Computed values

Q: What does DFT-r2SCAN give for KTa50Te10 (space group #87)?
A: The volumetric mass density is 13.14 g/cc, the decomposition energy ΔEd (compound minus competing phases) is 33 meV/atom, the cohesion energy is 7.04 eV/atom and the electronic density of states at the Fermi level N(EF) is 0.80 per eV per atom.

Task: estimate the DFT-r2SCAN result for a Cs3AgI2(11-20) slab (space group #164).
Answer: VBM depth below vacuum 3.64 eV

Q: What does r²SCAN+U give for MnFeSc2O6 (space group #31)?
A: The G-modulus is 81 GPa and the Young's modulus is 213 GPa.

Task: estimate the DFT-r2SCAN result for Zn4BeO5 (space group #4).
Answer: enthalpy of formation -1.88 eV/atom

Task: estimate the r²SCAN+U result for Cu3Be2O5 (space group #131).
Answer: volumetric mass density 5.26 g/cc and decomposition energy ΔEd (compound minus competing phases) 30 meV/atom

Task: estimate the DFT-r2SCAN result for LiSc2O3 (space group #65).
Answer: compression modulus 175 GPa

Q: What does r²SCAN+rVV10 give for HfP2Se7 (space group #15)?
A: The magnetization M is 0.00 μB/atom.

Task: estimate the r²SCAN+rVV10 result for K3AlSb2 (space group #72).
Answer: volumetric mass density 2.91 g/cc, decomposition energy ΔEd (compound minus competing phases) -10 meV/atom and cohesion energy 2.58 eV/atom

Q: What does DFT-r2SCAN give for Sr2IrSiSe6 (space group #4)?
A: The cell volume per atom is 26.0 Å^3/atom.

When TiAl (P4/mmm) is measured, the formation enthalpy is -74.5 kJ/mol, or -0.386 eV/atom.
Q: What does DFT-r2SCAN give for TiAl (space group Pmma)?
A: The enthalpy of formation is -0.42 eV/atom.

Q: What does r²SCAN+rVV10 give for CuMoTe2S6 (space group P-1)?
A: The enthalpy of formation is -0.30 eV/atom.

Q: What does DFT-r2SCAN give for CaAuAlO4 (space group #14)?
A: The magnetization M is 0.00 μB/atom.

Task: estimate the DFT-r2SCAN result for BaCaBe4P4 (space group #65).
Answer: volumetric mass density 3.30 g/cc, decomposition energy ΔEd (compound minus competing phases) 52 meV/atom and cohesion energy 4.09 eV/atom

Task: estimate the r²SCAN+rVV10 result for MnTa9Nb2S6 (space group #28).
Answer: magnetization M 0.19 μB/atom

Task: estimate the DFT-PBEsol result for Nb2PdSn2 (space group #57).
Answer: cell volume per atom 19.1 Å^3/atom

Q: What does DFT-r2SCAN give for ZrTi2Si (space group #86)?
A: The volumetric mass density is 5.05 g/cc, the decomposition energy ΔEd (compound minus competing phases) is 93 meV/atom, the cohesion energy is 5.47 eV/atom and the electronic density of states at the Fermi level N(EF) is 0.87 per eV per atom.

Task: estimate the DFT-r2SCAN result for Sr3V4O12 (space group #229).
Answer: G-modulus 132 GPa and Young's modulus 326 GPa

Q: What does DFT-r2SCAN give for RhIr2S4 (space group Fd-3m)?
A: The volumetric mass density is 8.49 g/cc, the decomposition energy ΔEd (compound minus competing phases) is 96 meV/atom and the cohesion energy is 4.91 eV/atom.

Q: What does r²SCAN+rVV10 give for LaW2As5 (space group #2)?
A: The magnetization M is 0.00 μB/atom.

Q: What does Boltzmann equation in PET-OMat, on a structure that the potential relaxed and DFT didn't give for GdB2C (space group Pbam) (temperature: 300) (remark: without scattering by electrons or spins; metallic, and in good metals electrons carry most of the heat; the lattice part leaves out scattering by electrons, so may be too high)?
A: The κph,b (300 K, MLIP + BTE) is 41.49 W/(m·K) and the κph ∥ c (300 K, BTE, ML potential) is 40.52 W/(m·K).

Q: What does r²SCAN+rVV10 give for CaY2Te4 (space group #10)?
A: The cell volume per atom is 34.2 Å^3/atom.

Task: estimate the DFT-r2SCAN result for YMn2O4 (space group #160).
Answer: volumetric mass density 4.91 g/cc and cohesion energy 5.82 eV/atom

Q: What does DFT-r2SCAN give for Zn3GaN3 (space group #15)?
A: The enthalpy of formation is -0.18 eV/atom.

Q: What does DFT-r2SCAN give for an orthorhombic Mn2B(010) slab?
A: The surface energy σ is 2.59 J m⁻².

Task: estimate the r²SCAN+rVV10 result for Ge2SiP4 (space group #164).
Answer: volumetric mass density 3.61 g/cc, decomposition energy ΔEd (compound minus competing phases) 140 meV/atom, cohesion energy 3.82 eV/atom and electronic density of states at the Fermi level N(EF) 0.06 per eV per atom

Task: estimate the DFT-r2SCAN result for Mg3Au2Al5 (space group #12).
Answer: volumetric mass density 5.44 g/cc, decomposition energy ΔEd (compound minus competing phases) 28 meV/atom, cohesion energy 3.29 eV/atom and electronic density of states at the Fermi level N(EF) 0.24 per eV per atom

Q: What does r²SCAN+rVV10 give for K2VO2S (space group Cmcm)?
A: The volumetric mass density is 2.98 g/cc, the decomposition energy ΔEd (compound minus competing phases) is 42 meV/atom and the cohesion energy is 4.65 eV/atom.

Q: What does DFT-r2SCAN give for Ta4Mo2C5 (space group #166)?
A: The cell volume per atom is 11.6 Å^3/atom.

Q: What does DFT-r2SCAN give for YCoSi2 (space group #166)?
A: The compression modulus is 134 GPa.

Q: What does r²SCAN+rVV10 give for Heusler Pd2TiSn (space group Fm-3m)?
A: The magnetization M is 0.00 μB/atom.

Task: estimate the DFT-r2SCAN result for ScFeRh2Al2 (space group #123).
Answer: magnetization M 0.00 μB/atom

Task: estimate the r²SCAN+rVV10 result for RuNb2O7 (space group #15).
Answer: enthalpy of formation -2.38 eV/atom